Simulation summary

1. bare, unpassivated (-111) surface of the monoclinic polymorph of ZrO₂, F atom (bonded to C; F-C 1.31 Å; one of 2 alike) of intact adsorbed hexafluorobutadiene, adsorption density 0.75 nm⁻²: PBEsol ΔSCF on r2SCAN+rVV10 geometries (remark: its lab check passed, but had no case like this; at best metastable, as a reacted form is lower) BE(F 1s) relative to E_vac of the surface prior to adsorption (single-line experimental calibration) 693.28 eV
2. PtSSe-on-HfS₂ bilayer, with the PtSSe layer ordered S-Pt-Se upward, going from AbC AbC to AbC BcA stacking by sliding, site order bottom to top, uppercase = anion, coherently strained layers: rev-vdW-DF2 (remark: not checked against measurements) lattice constant a 3.622 Å, change in the electrostatic potential discontinuity, top-side minus bottom-side vacuum 116.2 mV, switchable out-of-plane polarization P_2D (half the absolute change in dipole per area) 0.514 pC/m
3. amorphous indium gallium zinc oxide with an atomic ratio of In:Ga:Zn = 1:1:4, O atom (bonded to 4 Zn; 3.53 Å from the defect) at an O vacancy (charge +2; the missing O was bonded to 4 Zn; nearest metals Zn at 1.9 Å, Zn at 2.0 Å, Zn at 2.2 Å, Zn at 2.5 Å and Zn at 3.4 Å): HSE06 on r2SCAN geometries (remark: such values missed their lab check; a learned potential made the glass; includes a lasting rearrangement of the glass) nuclear quadrupole coupling constant C_Q of ¹⁷O 2.67 MHz
4. clean MgO(100) slab, surface O atom (bonded to H and 5 Mg; donating 2 H bonds to O; level with the adsorbate-free surface's top heavy atom) beside reacted hexafluoroacetylacetone (enol) (split into C5HF6O2 (on Mg) and H (on O)), adsorption density 0.71 nm⁻²: PBEsol ΔSCF on r2SCAN+rVV10 geometries (remark: its lab check passed, but had no case like this; other products may be lower) BE(O 1s) relative to E_vac of the surface prior to adsorption (single-line experimental calibration) 536.38 eV, O 1s binding energy shift relative to the substrate peak 2.34 eV
5. O vacancy with extra H and F, near the a-SiO₂/a-InGaZnO₄ interface, 1.2 Å deep in a-InGaZnO₄, measured from interface 2: HISS (remark: one site in one model; shallow levels aren't counted) thermodynamically stable charge state with EF at the valence band maximum of amorphous InGaZnO₄ 2 e, most stable charge state when EF lies at the CBM of a-InGaZnO₄ 0.00 e
6. clean Au(100) surface after uptake of 0.7 F atoms/nm², 1.34 nm² supercell: RPBE//r2SCAN+rVV10 (remark: r2SCAN+rVV10 missed its lab check on level shifts) Φ 5.12 eV, work-function difference, modified minus unmodified surface 0.27 eV
7. cluster of 4 Mn atoms on Al(111), without surface reaction: r2SCAN+rVV10 (remark: this method missed its lab check) heaped or upright form energy, taken relative to the flat-lying form 0.88 eV
8. Mo substituting for N in free-standing single-layer h-BN: hybrid DFT (HSE06) (remark: the conduction band edge is a weakly bound state; such values missed their lab check) (1+/0) thermodynamic transition level below the conduction band edge 4.72 eV, (0/1-) thermodynamic transition level below the conduction band edge 1.24 eV